Computed values

According to r2SCAN, VTa4Ti5Cu5O25 (P21) has a shear elastic modulus of 37 GPa and a Young's modulus E of 95 GPa.
According to r2SCAN, SnRuFeMn (I-4m2) has a shear elastic modulus of 54 GPa and a Young's modulus E of 145 GPa.
At the r2SCAN level, Hf2CdO5(0 1 0) (Cc) shows a surface energy σ of 1.45 J m⁻².
According to DFT (HSE06), AlNi4GeO8 (R3m) (start: HSE06) has a HSE06 starting-point band gap for G0W0 of 1.86 eV.